First-principles data

Na2AgRbSeS [Imm2] by r²SCAN+SOC -> hole eff. mass (directional harmonic avg.) 0.611 m0
HgBaRbSb [F-43m] by r²SCAN -> hole eff. mass (directional harmonic avg.) 0.414 m0
Hf2PbSrO6 [Imm2] by r²SCAN -> hole eff. mass (directional harmonic avg.) 1.841 m0, G_Hill 86.62 GPa, polycrystalline Young's modulus (Hill) 222.5 GPa, Poisson's ratio (Voigt–Reuss–Hill average) 0.284, longitudinal sound speed in the polycrystalline material 5.633 km s⁻¹
ZnHgCd2S4 [P-4m2] by GLLB-SC -> hole eff. mass (directional harmonic avg.) 0.346 m0
TlAgNa2Br5Cl [P1] by GGA-PBEsol (remark: doubtful: the gap is so narrow that the bands may be inverted) -> hole eff. mass (directional harmonic avg.) 1.097 m0
CsAgSe [P4/nmm] by r²SCAN (remark: doubtful) -> hole eff. mass (directional harmonic avg.) 0.731 m0
As2S2Se [R-3m] by mBJ -> hole eff. mass (directional harmonic avg.) 0.628 m0
BaZn2Pb3S6 [C2/m] by r²SCAN -> hole eff. mass (directional harmonic avg.) 0.576 m0
Mg2BeCd3Te6 [P3m1] by LDA -> hole eff. mass (directional harmonic avg.) 0.252 m0
Mg4GeTe3S2 [Cm] by GGA-PBEsol -> hole eff. mass (directional harmonic avg.) 0.165 m0
KCuS [P-6m2] by SG4 -> hole eff. mass (directional harmonic avg.) 0.403 m0, G_Hill 28.80 GPa, polycrystalline Young's modulus (Hill) 71.84 GPa, elastic stiffness coefficient c11 124.0 GPa, elastic stiffness coefficient c12 47.26 GPa
GaAl2N3 [I-4m2], -1% biaxial strain in the (001) plane by MS2 (remark: doubtful) -> hole eff. mass (directional harmonic avg.) 0.575 m0
Pb2Cd2SeSTe2 [Pm] by N12 (remark: doubtful: the gap is so narrow that the bands may be inverted) -> hole eff. mass (directional harmonic avg.) 0.580 m0
Au4Se4Br3Cl [P1] by LDA -> hole eff. mass (directional harmonic avg.) 1.246 m0
Ga3In2AsP4 [R3m] by MGGAC -> hole eff. mass (directional harmonic avg.) 0.316 m0
B4PN3 [Imm2] by r²SCAN+rVV10 -> hole eff. mass (directional harmonic avg.) 0.770 m0, highest zone-center phonon frequency of the computed cell 1299 1/cm